When ordered Si2.5Ge0.5C [I-42m, no. 121] is calculated with PBEsol, the density of states within about 0.4 eV of the Fermi level is 0.176 states/eV per atom.
We ran LDA on a neutral In-on-As antisite (next to 3 Ga and 1 In) in InGa2As2Sb [P3m1] (24-atom cell) and found that its density of states within about 0.4 eV of the Fermi level is 0.225 states/eV per atom.
We ran r2SCAN+D3(BJ) on chlorine replacing tellurium (Cl(Te)) (site 1 of 6) in ordered W0.75Mo0.25S0.5Te1.5 [Pm, no. 6] (8.33% Cl) and found that its density of states within about 0.4 eV of the Fermi level is 0.217 states/eV per atom.
When arsenic replacing silicon (As(Si)) (site 1 of 3) in ordered PtGe0.25Si0.75 [Pm, no. 6] (16.7% As) is calculated with PBE, the density of states within about 0.4 eV of the Fermi level is 0.316 states/eV per atom.
When a neutral sulfur vacancy defect (Vac(S)) (site 6 of 8) in SnW2MoS8 [P3m1, no. 156] (36-atom cell) is calculated with PBE, the density of states within about 0.4 eV of the Fermi level is 0.169 states/eV per atom.
We ran PBE on zirconium replacing titanium (Zr(Ti)) in γ-TiAl [P4/mmm, no. 123] (12.5% Zr) and found that its density of states within about 0.4 eV of the Fermi level is 0.856 states/eV per atom.
When Li substituting for Cu (next to 2 Au and 6 Bi) in AuCu2Bi3 [P-3m1] (25% Li) is calculated with PBE, the density of states within about 0.4 eV of the Fermi level is 0.462 states/eV per atom.
We ran r²SCAN on WC-type TaC [P-6m2] and found that its density of states within about 0.4 eV of the Fermi level is 0.721 states/eV per atom and its highest zone-centre vibration of the computed cell is 537.1 cm⁻¹.
When HfTiN [Cmmm, no. 65] is calculated with r²SCAN, the density of states within about 0.4 eV of the Fermi level is 0.427 states/eV per atom.
We ran PBE on lithium replacing copper (Li(Cu)) in BaYCu2O5 [P4/mmm, no. 123] (1 in 8) and found that its density of states within about 0.4 eV of the Fermi level is 0.449 states/eV per atom.
We ran PBE+D3(BJ) on As substituting for Sn (next to 3 Au and 3 Cu) in Au3CuSn4 [P-3m1] (1 in 16) and found that its density of states within about 0.4 eV of the Fermi level is 0.361 states/eV per atom.
When a neutral C-on-N antisite in Ti2CN [R-3m] (under +1.5% of biaxial strain in the (0001) plane ({111} on the underlying cubic axes), 28-atom cell) is calculated with LDA, the density of states within about 0.4 eV of the Fermi level is 0.297 states/eV per atom.
We ran GFN1-xTB (tight binding) on boron replacing carbon (B(C)) in Si5C [I-4m2, no. 119] (1 in 5) and found that its density of states within about 0.4 eV of the Fermi level is 0.184 states/eV per atom.
We ran r2SCAN+rVV10 on boron replacing carbon (B(C)) in TiNbC2 [R-3m, no. 166] (1 in 14) and found that its density of states within about 0.4 eV of the Fermi level is 0.294 states/eV per atom.
We ran PBEsol on MoReS4 [Pmmn] and found that its density of states within about 0.4 eV of the Fermi level is 0.409 states/eV per atom.
We ran PBE on Cu3Au-type Ni3Pt and found that its density of states within about 0.4 eV of the Fermi level is 1.513 states/eV per atom, its spin polarisation near the Fermi level is -55.81 % and its largest spin moment on one atom is 0.719 μB.
We ran LDA on FeSe [P4/nmm, no. 129] (remark: doubtful: a missing or small moment may come from starting with too little spin, or none) and found that its density of states within about 0.4 eV of the Fermi level is 0.801 states/eV per atom.
We ran r2SCAN+rVV10 on a neutral tellurium vacancy defect (Vac(Te)) (site 4 of 5) in AuSb2GaTe5 [P3m1, no. 156] (36-atom cell) and found that its density of states within about 0.4 eV of the Fermi level is 0.425 states/eV per atom.
When ordered Al0.25Ga0.75As [Pm-3m, no. 221] is calculated with PBE, the density of states within about 0.4 eV of the Fermi level is 0.474 states/eV per atom.
When ordered InAs0.2Sb0.8 [R3m, no. 160] is calculated with AM05, the density of states within about 0.4 eV of the Fermi level is 0.047 states/eV per atom.
We ran SCAN on a neutral Pt interstitial in Pt2Te3 [C2/m] (30-atom cell) and found that its density of states within about 0.4 eV of the Fermi level is 0.311 states/eV per atom.
We ran GFN1-xTB (tight binding) on NbWS3Se [P3m1, no. 156] and found that its density of states within about 0.4 eV of the Fermi level is 0.538 states/eV per atom.
We ran LDA on fluorine replacing oxygen (F(O)) in alpha-SnO (1 in 16) and found that its density of states within about 0.4 eV of the Fermi level is 0.069 states/eV per atom.
When a two-dimensional (2D) nanosheet of NbW2S3Se3 is calculated with optB88-vdW, the density of states within about 0.4 eV of the Fermi level is 0.354 states/eV per atom.
We ran PBEsol on Nb substituting for Mo (next to 8 Al and 4 Mo) in Mo3Al5 [Pmmm] (8.33% Nb) and found that its density of states within about 0.4 eV of the Fermi level is 0.634 states/eV per atom.
When a neutral manganese-on-rhodium antisite (Mn(Rh)) in full-Heusler MnRh2Ti (32-atom cell) is calculated with r²SCAN, the density of states within about 0.4 eV of the Fermi level is 0.346 states/eV per atom, the spin polarisation near the Fermi level is 21.56 %, the net spin moment of the cell is 38.66 μB and the largest spin moment on one atom is 3.926 μB.
When indium replacing gallium (In(Ga)) in ordered Ga0.4Al0.6 [C2/m, no. 12] (1 in 12) is calculated with r2SCAN+D3(BJ)-ATM (remark: doubtful), the density of states within about 0.4 eV of the Fermi level is 0.337 states/eV per atom.
When a neutral tantalum-on-niobium antisite (Ta(Nb)) in TaNbC [P3m1, no. 156] (27-atom cell) is calculated with PW91, the density of states within about 0.4 eV of the Fermi level is 0.357 states/eV per atom.
We ran vdW-DF-C09 on a neutral F interstitial in In2SbBi [P4mm] (32-atom cell) and found that its density of states within about 0.4 eV of the Fermi level is 0.304 states/eV per atom.
We ran LDA on Ga2AsI [Cm, no. 8] and found that its density of states within about 0.4 eV of the Fermi level is 0.185 states/eV per atom.
We ran r²SCAN on gold replacing palladium (Au(Pd)) in ZrTi2PdSi4 [Pm, no. 6] (1 in 4) and found that its density of states within about 0.4 eV of the Fermi level is 0.564 states/eV per atom.
We ran LDA on PtNiSi2 [Pmn2_1, no. 31] and found that its density of states within about 0.4 eV of the Fermi level is 0.295 states/eV per atom.